First-principles data

fluorinated wurtzite ZnO(10-10), with 11.9 F per nm², ligand transfer F* + HCOOH → HCOO* + HF, which hands HCOO to a top Zn atom (originally bonded to 4 F and 1 O), 1.34 nm² cell by RPBE//r2SCAN+rVV10 (remark: r2SCAN+rVV10 missed its lab check on barriers; a lower path may exist; the surface is metastable, as it has a lower form) -> ΔE‡ relative to the adsorbed state 0.72 eV, transition-state energy relative to the separated reactants 0.56 eV, energy barrier of the back reaction from the adsorbed products 0.11 eV, overall activation energy with desorption included, taken as the largest climb from any state to a later one 0.72 eV
fluorinated β-Ga<sub>2</sub>O<sub>3</sub>(010) with 11.6 F/nm², ligand transfer F* + Hacac → acac* + HF, which hands acac to a top Ga atom (originally bonded to 3 F and 2 O), surface unit cell of 1.37 nm² by RPBE//r2SCAN+rVV10 (remark: r2SCAN+rVV10 missed its lab check on barriers; a lower path may exist; the saddle may be that of another motion; the surface is metastable, as it has a lower form) -> ΔE‡ relative to the adsorbed state 0.94 eV, transition-state energy relative to the separated reactants 0.49 eV, energy barrier of the back reaction from the adsorbed products 0.43 eV, overall activation energy with desorption included, taken as the largest climb from any state to a later one 0.94 eV
dimerized Si<sub>0.5</sub>Ge<sub>0.5</sub>(100)-2×1 with one H adsorbed at each end of every dimer, reaction Si-H* + AlMe3 → Si-AlMe2* + CH4 (ligand exchange on a hydrogen-ended surface), surface cell area 1.22 nm² by HSE06-D3(BJ)//r2SCAN+rVV10 (remark: not checked against measurements; one random arrangement of the alloy) -> transition-state energy relative to the adsorbed state 0.95 eV, transition-state energy relative to the separated reactants 0.31 eV, reverse barrier height with respect to the products in their adsorbed state 1.40 eV, overall reaction barrier, maximum energy rise from any state to a subsequent state, including product desorption 0.95 eV
dimerized Si(100)-(2×1) surface saturated with one Cl atom per dimer atom, reaction AsH3 → AsH2* + H* (opening one of the surface's Si-Si bonds), 1.18 nm² surface unit cell by optB88-vdW//r2SCAN+rVV10 (remark: r2SCAN+rVV10 missed its lab check on barriers) -> ΔE‡ (from the adsorbed state) 1.99 eV, transition-state energy relative to the separated reactants 1.80 eV
amorphous Al2O3, reaction Al-O + H2S → Al-SH + H-O of one molecule with one Al-O bond, at one 1.82 Å bond picked as typical, with the attacked Al bonded to 5 O, and the leaving O to 3 Al at angles of 118° and 132° to the bond by r2SCAN+rVV10 (remark: barely checked against measurements; a learned potential made the glass; other bonds change too; probably about 0.2 eV too low, to judge by coupled cluster on molecules; the search is unsure in glasses with a metal; the attacked bond doesn't fully break) -> activation energy E<sub>a</sub> from the lowest-energy pre-reaction state at the bond 0.17 eV
H-terminated Si(001)-(2×1) apart from the reaction site, with one subsurface P atom directly below the reaction site, reaction SiH2Cl2(g) → SiH2Cl* + Cl* (dissociative adsorption) at the two atoms of one dimer (bare Si and bare Si), surface cell area 2.36 nm² by r2SCAN+rVV10 (remark: this method missed its lab check on barriers; a lower path may exist) -> transition-state energy relative to the adsorbed state 0.21 eV, transition-state energy relative to the separated reactants -0.11 eV, ΔE‡_rev (referenced to an intermediate) 1.38 eV, energetic span of the reaction path (largest rise from any state to a later one) 0.21 eV
bare InP(110), reaction SiMe3(NMe2) → SiMe3* + NMe2* (dissociative adsorption), 1.47 nm² cell by RPBE//r2SCAN+rVV10 (remark: r2SCAN+rVV10 missed its lab check on barriers) -> transition-state energy relative to the adsorbed state 1.41 eV, transition-state energy relative to the separated reactants 1.64 eV, activation energy of the reverse reaction 0.88 eV, energetic span of the reaction path (largest rise from any state to a later one) 1.64 eV
bare Mo(110), reaction CF3C2H4SH → C3H4F3S* + H* (by S-H scission), 1.12 nm² cell by r2SCAN+rVV10 (remark: this method missed its lab check on barriers) -> ΔE‡ (from the adsorbed state) 0.18 eV, transition-state energy relative to the separated reactants -1.73 eV
bare (111) face of platinum, reaction HfCp2Me2 → C12H15Hf* + H* (by C-H scission; HfCp2Me2 = bis(cyclopentadienyl)dimethylhafnium), 1.07 nm² surface unit cell by r2SCAN+rVV10 (remark: this method missed its lab check on barriers; a lower, reacted state exists; its electronic state is in doubt) -> ΔE‡ (from the adsorbed state) 0.22 eV
bare IrO2(110), etch step Cl2(g) → 2 Cl (each on 1 Ir) (Cl2 breaking its Cl-Cl bond), 1.20 nm² cell by r2SCAN+rVV10 (remark: not checked against measurements; the saddle may be that of another motion) -> ΔE‡ relative to the adsorbed state 0.03 eV, transition-state energy relative to the separated reactants -1.58 eV, activation energy of the reverse reaction 2.61 eV
a-SiO<sub>2</sub> (4.1 OH/nm²), reaction O-H* + Ru(PhEt)(Et-chd) → O-Ru(Et-chd)(PhEt·H)* (Ru(PhEt)(Et-chd) = (1-ethyl-1,4-cyclohexadiene)(ethylbenzene)ruthenium), 1.45 nm² surface unit cell by ωB97M-V//r2SCAN+rVV10 (remark: r2SCAN+rVV10 missed its lab check on barriers; a lower path may exist; an approximate top, which may be no true saddle; one patch of a glass that a learned potential made; the adsorbed and transition states count from slightly different forms of the surface; the slab has a lower form) -> ΔE‡ (from the adsorbed state) 1.42 eV
bare W(110), reaction C4H10O3P* + H2 → BuPO3H2 + H* at a full inhibitor layer of butylphosphonic acid (bound by BuPO3H2 → PC4H10O3* + ½ H2; 5.4 per nm²), 1.48 nm² cell by rev-vdW-DF2//r2SCAN+rVV10 (remark: r2SCAN+rVV10 missed its lab check on layers' densities and losses) -> ΔE‡ (from the adsorbed state) 1.38 eV, transition-state energy relative to the separated reactants 1.41 eV, energy of the adsorbed products relative to the separated reactants 0.96 eV, ΔE<sub>rxn</sub> (separated reactants → separated products) 2.45 eV, reaction energy from the separated reactants to the separated products, with the surface annealed 2.23 eV, gaseous product desorption energy 1.50 eV